r2SCAN run on Rb₂Cs₃AtO₆ (space group C2/m, no. 12) finished: n-type DOS effective mass = 0.74 m0, CB effective density of states at 300 K = 1.6e+19 cm^-3, energy separation between the two lowest conduction bands = 2.80 eV, effective mass (holes) = 6.3 m0, density of states effective mass of holes = 16 m0, 300 K effective density of valence-band states N_V = 1.5e+21 cm^-3